DFT results

compound; space group; case; functional; shear modulus [GPa]; Young's modulus [GPa]; observed
sodium chromium titanium oxide NaCrTiO4; P21/m, monoclinic; -; r2SCAN; 45; 116; -
LaPt2Ge2; P4/nmm; -; r2SCAN; 36; 99; -
CaB2O4; Pbcn, orthorhombic; without spin polarization; r2SCAN+rVV10; 42.9; 111; -
HfN; P63/mmc; -; r2SCAN; 176; 435; "HfN (fcc, Fm-3m): Young's modulus 530 GPa; HfN (rock salt, Fm-3m): shear modulus 174 GPa"
scheelite-type PbWO4; I41/a, tetragonal; -; r2SCAN; 26; 71; -
lithium beryllium nitride LiBeN; R3m, rhombohedral; -; r2SCAN+rVV10; 101; 235; -
PaSbTe; P4/nmm; -; r2SCAN+rVV10; 41; 104; -
potassium mercury thallium arsenide KHg2TlAs2; P21/m, monoclinic; -; r2SCAN+rVV10; 17.6; 46.8; -
calcium lutetium gold silicide CaLuAu2Si2; P-6m2, hexagonal; without spin polarization; r2SCAN; 50; 124; -
L12 Pt3In; -; -; r2SCAN; 67.3; 183; -
HgZnPo2; P3221, trigonal; without spin polarization; r2SCAN+rVV10; 16.9; 43.4; -
europium lead tin oxide Eu6PbSnO2; P4/mmm, tetragonal; -; r2SCAN; 39.7; 96; -
La-Ir-Pt-Be compound LaIr3PtBe4; P4/nmm, tetragonal; -; r2SCAN; 56; 150; -
rubidium aluminum oxide Rb3AlO3; C2/m, monoclinic; -; r2SCAN+rVV10; 15; 42; -
rubidium potassium platinum carbide RbKPtC2; P-3m1, trigonal; -; r2SCAN+rVV10; 19; 49; -
MnFeGaGe2; P3m1; -; r2SCAN; 26; 72; -